Simulation summary

Crystal & Space group & Functional & Remark & Excess enthalpy over a mechanical mixture of Cm GaAl3N4 and Cm ScAl3N4 [meV per atom] \\
\hline
ordered Sc0.125Ga0.125Al0.75N & P1, #1 & r²SCAN & doubtful: it includes the strain energy of another functional's geometry & 5.195 \\